First-principles data

CaPbHgO2Cl2 (No. 8) by MACE-MPA-0 (machine-learned potential) => lowest Γ-point phonon frequency excluding acoustic modes (imaginary reported as negative) 46.35 cm^-1
iron tungsten silicide Fe5WSi4 (No. 123) by r2SCAN => calculated bandgap 0.0 eV
intermetallic MnRhAgSn (No. 216) by r2SCAN => enthalpy of formation -0.2 eV per atom
Mn2FeCoC4 (I-4), -3.6% uniaxial strain along [001], other dimensions held by PBEsol => electronic density of states near the Fermi level (within about 0.2 eV) 0.437 states/eV per atom, spin polarisation near the Fermi level -89.73 %, maximum site-projected spin moment 0.608 Bohr magnetons, uniaxial normal stress (compression negative) -13.05 GPa
SbAsTe3 (No. 11) by r2SCAN => calculated bandgap 0.3 eV
cobalt chromium selenide CoCr2Se4 (No. 12), -1.5% equibiaxial strain in (001) by LDA => electronic density of states near the Fermi level (within about 0.2 eV) 0.797 states/eV per atom, spin polarisation near the Fermi level 27.03 %, maximum site-projected spin moment 2.352 Bohr magnetons
magnesium indium selenide MgIn2Se4 (No. 111) by HSE06+D3 => calculated direct band gap 2.097 eV, structural energy difference relative to the R-3m form 1.10 meV/atom
Cu2WSe5 (C2/m) by PBEsol => enthalpy of formation 0.0 eV per atom